1. bare α-Al2O3(0001), surface Al atom (bonded to 3 O, and to C and Al of the adsorbate; 0.4 Å above the adsorbate-free surface's top heavy atom) beside intact adsorbed AlEt3, coverage 0.73 per nm²: r2SCAN+rVV10 (remark: at best metastable, as a reacted form is lower) shortest bond length Al-O 1.72 Å, longest bond length Al-O 1.75 Å, bond length Al-C (to the adsorbate) 2.04 Å, bond length Al-Al (to the adsorbate) 2.81 Å
2. charge-compensated Mn-doped tetragonal ZrO2 (P42/nmc) with Mn on 9.38% of cation sites and vacancies on 4.69% of O sites, fully relaxed, single Zr29Mn3O61 SQS: DFT (LDA) (remark: not checked against measurements; an electronic state is unsure) mean optical permittivity 5.68
3. ordered Hf0.5Zr0.5O2 (P-1), interstitial tungsten atom, ordered alloy: DD-RSH-CAM (remark: a lower state may be missing; this method missed its lab check on levels) zero phonon line (electron capture at charge +4) 3.48 eV, relaxation energy (electron capture at charge +4) 0.97 eV, mean phonon energy (electron capture at charge +4) 68 meV, lower bound on the Huang Rhys factor (electron capture at charge +4) 14.1, classical barrier to nonradiative capture (electron capture at charge +4) 1.63 eV, emission peak if radiative (electron capture at charge +4) 2.51 eV
4. NiAl3 (Pnma): r2SCAN+rVV10//rev-vdW-DF2 harmonic enthalpy of formation at 298 K -0.403 eV/atom
5. 2H-WS2, interstitial phosphorus atom: DFT-HSE06 (remark: a lower state may be missing; this method missed its lab check) highest stable charge 0.00 e, lowest stable charge -1 e
6. AlAs, molybdenum on the aluminum site, q = +1, 2 unpaired spins: DFT-PBEsol on-site force constant of Mo (in any direction) 14.6 eV/Å²
7. pristine (010) facet of Pnma NiSi (smallest lattice constant b), C atom (bonded to H and 2 O, and to Si of the surface) of intact adsorbed HCOOH, θ = 0.89 nm⁻²: RPBE ΔSCF on r2SCAN+rVV10 geometries (remark: not checked against measurements; the thin slab distorts; the surface is metastable, as it has a lower form) core-level C 1s binding-energy shift (relative to C bonded to H and 2 O in gaseous HCOOH, after adding the adsorbate-free surface's work function) -4.20 eV
8. (101)-oriented α-cristobalite SiO2 with a single-silanol surface concentration of 4.9 × 10¹⁴ cm⁻², C atom (in a molecule with no bond to the surface; bonded to H, 2 C and Co; one of 5 alike) of intact adsorbed CoCp(CO)2, θ = 0.61 nm⁻²: r2SCAN ΔSCF on r2SCAN+rVV10 geometries (remark: its lab check passed, but had no case like this) core-level C 1s binding energy (from the vacuum level of the adsorbate-free surface, calibrated to one measured line) 290.95 eV
9. second intermediate in the aqueous cleavage of the Sn-O bond of Sn(CH3)(OH)2-OSn(OH)2CH3 (a cluster model of a tin-oxo resist) by HO2⁻ (keeping its O-O bond), 3 further explicit waters, etchant at 1 mol/L, a path on which the metal first binds the new group; at this point: with the bond whole and a new group other than water on the metal: B3LYP-D4/C-PCM Sn-O distance (bond to the leaving group) 2.090 Å
10. h-BN, defect pair of magnesium on the boron site and an interstitial hydrogen atom, at the measured lattice, charge 0, Cs symmetry, local vibrational mode: the only one, mainly a stretch of N-H: DFT-r2SCAN anharmonic fundamental wavenumber (along this mode alone) 3192 cm-1, anharmonic first-overtone wavenumber 6218 cm-1, anharmonic fundamental wavenumber (with D in place of H) 2368 cm-1, anharmonic H/D wavenumber ratio 1.348, anharmonic change of the wavenumber (from the harmonic one) -4.8 %
11. r-TiO2 (rutile phase), monodomain C2/c phase under (111) epitaxial strain of +2%, referred to ideal rutile axes a ≤ b, fixed-strain response at 0 K: DFT (LDA) (remark: the same calculation in r2SCAN+rVV10 missed its lab check; functionals give different space groups; undoped rutile TiO2 comes out much too soft) permittivity between fields of ±1 MV/cm (normal to the film) 251, polarization induced by 1 MV/cm (normal to the film) 22.09 μC/cm², energy density stored at 1 MV/cm (normal to the film) 10.56 J/cm³
12. amorphous In2O3, O atom (bonded to 4 In; 3.07 Å from the defect) at interstitial H (charge -1; as H on metal; nearest metals In at 1.9 Å, In at 2.0 Å, In at 2.9 Å, In at 3.1 Å and In at 3.1 Å): DFT-r2SCAN (remark: not checked against measurements; a learned potential made the glass; usually not the lowest form at this charge; without the cell's charged background, about 0.2 eV higher per unit of positive charge; with the core hole its sign may differ) initial-state O 1s binding-energy shift (relative to its element's mean in the defect-free film) -0.02 eV, initial-state O 1s binding-energy shift (relative to the same atom without the defect) -0.09 eV
13. monoclinic HfO2 (P21/c), sulfur on the oxygen site, O site (3 × Hf, 2.04–2.14 Å), q = 0: DFT-r2SCAN Bader charge of O (one atom 2.9 Å from the defect's centre) -1.30 e, Bader charge of O (mean over 3 atoms 3.0 Å from the defect's centre) -1.35 e, Bader charge of Hf (one atom 3.0 Å from the defect's centre) 2.64 e, Bader charge of O (one atom 3.1 Å from the defect's centre) -1.29 e, Bader charge of Hf (one atom 3.2 Å from the defect's centre) 2.66 e, Bader charge of O (one atom 3.3 Å from the defect's centre) -1.30 e
14. clean Ru(0001), reaction [C4H9S]* + Ru(chd)(CO)3 → [C4H9S]Ru(chd)(CO)2* + CO (Ru(chd)(CO)3 = tricarbonyl(1,3-cyclohexadiene)ruthenium) at a full inhibitor layer of butanethiol (bound by BuSH → C4H9S* + ½ H2; 5.7 per nm²), less one molecule per cell,, 1.57 nm² periodic slab model: rev-vdW-DF2//r2SCAN+rVV10 (remark: not checked against measurements; the top may be a constrained point on the way into the layer) transition-state energy (relative to the separated reactants) 3.38 eV
15. reaction of the HF2⁻ ion with Ge(SiH3)F2-H (a cluster model of SiGe) in water that breaks the Ge-H bond, microsolvated by 3 extra waters, 1 mol/L etchant, associative route: B3LYP-D4/C-PCM (remark: this method missed its lab check; ωB97M-V's barriers for Ge and SiGe are far above those from measured etch rates) Gibbs energy rise at 25 °C (between the two points that set ωB97M-V's barrier) 117.1 kJ/mol
16. clean Cu(111), C atom (bonded to 3 F and C; one of 2 alike) of intact adsorbed hexafluoroacetylacetone (enol), θ = 1.14 nm⁻²: RPBE ΔSCF on r2SCAN+rVV10 geometries (remark: its lab check passed, but had no case like this) core-level C 1s binding energy (from the Fermi level, calibrated to one measured line) 291.02 eV